{"compound": "Y2ScN3", "space_group": "P-3m1", "system": "interstitial H", "method": "r²SCAN, against HSE06's band edges", "formation energy of interstitial H⁺ at the valence-band top [eV]": -0.16}
{"compound": "CuHg2AlS4", "space_group": "I-4", "system": "interstitial H", "method": "r²SCAN, against HSE06's band edges", "formation energy of interstitial H⁺ at the valence-band top [eV]": 0.37}
{"compound": "SrSbSe2F", "space_group": "P4/nmm, tetragonal", "system": "hydrogen interstitial (H_i)", "method": "r²SCAN+rVV10, against HSE06's band edges", "formation energy of interstitial H⁺ at the valence-band top [eV]": 0.01}
{"compound": "Ba2Cu2S3", "space_group": "C2/m, monoclinic", "system": "hydrogen interstitial (H_i)", "method": "r²SCAN+rVV10, against HSE06's band edges", "formation energy of interstitial H⁺ at the valence-band top [eV]": 0.90}
{"compound": "Cu2SiTe3", "space_group": "Cc", "system": "interstitial H", "method": "r²SCAN+rVV10, against HSE06's band edges", "formation energy of interstitial H⁺ at the valence-band top [eV]": 1.63}
{"compound": "In4Te3", "space_group": "Pnnm", "system": "interstitial H", "method": "r²SCAN+rVV10, against HSE06's band edges", "formation energy of interstitial H⁺ at the valence-band top [eV]": 0.94}
{"compound": "In4GeSe4", "space_group": "Pa-3, cubic", "system": "hydrogen interstitial (H_i)", "method": "r²SCAN, against HSE06's band edges", "formation energy of interstitial H⁺ at the valence-band top [eV]": 0.21}
{"compound": "ZnIn2SnSb4", "space_group": "I-42m, tetragonal", "system": "hydrogen interstitial (H_i)", "method": "r²SCAN, against HSE06's band edges", "formation energy of interstitial H⁺ at the valence-band top [eV]": 1.30}
{"compound": "CdSnAsP", "space_group": "I212121, orthorhombic", "system": "hydrogen interstitial (H_i)", "method": "r²SCAN+rVV10, against HSE06's band edges", "formation energy of interstitial H⁺ at the valence-band top [eV]": 0.68}